{"formula": "amorphous InGaZnO4 (cooled at 270 K/ps)", "case": "In atom (with a share of the trapped electrons; neighbours O at 2.17, 2.24, 2.25 and 2.55 Å; nearest metal In at 2.86 Å; 0.99 Å from the defect) at an O vacancy (charge 0; the missing O was bonded to 2 In and 1 Ga; nearest metals In at 1.0 Å, In at 2.2 Å, Ga at 2.9 Å, Ga at 3.4 Å and Zn at 3.7 Å)", "xc": "LAK on r2SCAN geometries", "remark": "such values missed their lab check, which had only other elements; a learned potential made the glass; the structure isn't a minimum in HSE06", "quadrupole coupling C_Q of ¹¹⁵In [MHz]": -234, "field-gradient asymmetry η": 0.36}
{"formula": "amorphous indium gallium zinc oxide with an atomic ratio of In:Ga:Zn = 4:2:3", "case": "In atom (bonded to 5 O; to 6 O without the defect; 2.16 Å from the defect) at an O vacancy holding one H (charge -1; as H on metal; the missing O was bonded to 3 In and 1 Zn; nearest metals In at 1.9 Å, In at 2.2 Å, In at 2.2 Å, In at 2.4 Å and Zn at 2.9 Å)", "xc": "LAK on r2SCAN geometries", "remark": "such values missed their lab check, which had only other elements; a learned potential made the glass; it may ionize in a larger cell; metals trap two of the electrons, and in HSE06 such forms are almost never as stable as charge +1", "quadrupole coupling C_Q of ¹¹⁵In [MHz]": -341}
{"formula": "In2O3 in the amorphous state", "case": "In atom (bonded to 6 O; 3.73 Å from the defect) at an O vacancy (charge 0; the missing O was bonded to 4 In; nearest metals In at 1.8 Å, In at 2.0 Å, In at 2.6 Å, In at 3.0 Å and In at 3.7 Å)", "xc": "HSE06 on r2SCAN geometries", "remark": "such values missed their lab check, which had only other elements; a learned potential made the glass; it may ionize in a larger cell", "quadrupole coupling C_Q of ¹¹⁵In [MHz]": -183}
{"formula": "amorphous indium gallium zinc oxide with an atomic ratio of In:Ga:Zn = 2:1:1", "case": "In atom (bonded to 6 O; 3.89 Å from the defect) at interstitial H (charge -1; as a hydroxyl; nearest metals In at 2.5 Å, In at 2.7 Å, Zn at 2.8 Å, Zn at 2.8 Å and In at 2.9 Å)", "xc": "DFT (r2SCAN)", "remark": "such values missed their lab check, which had only other elements; a learned potential made the glass; the structure isn't a minimum in HSE06; metals trap two of the electrons, and in HSE06 such forms are almost never as stable as charge +1; includes a lasting rearrangement of the glass", "quadrupole coupling C_Q of ¹¹⁵In [MHz]": 231, "field-gradient asymmetry η": 0.89}
{"formula": "amorphous In-Ga-Zn oxide (In:Ga:Zn = 4:1:1)", "case": "In atom (bonded to 4 O; to 5 O without the defect; 2.38 Å from the defect) at an O vacancy (charge 0; the missing O was bonded to 2 In, 1 Ga and 1 Zn; nearest metals Ga at 1.3 Å, In at 2.0 Å, In at 2.4 Å, Zn at 2.5 Å and In at 3.5 Å)", "xc": "DFT (r2SCAN)", "remark": "such values missed their lab check, which had only other elements; a learned potential made the glass", "quadrupole coupling C_Q of ¹¹⁵In [MHz]": 302, "field-gradient asymmetry η": 0.37}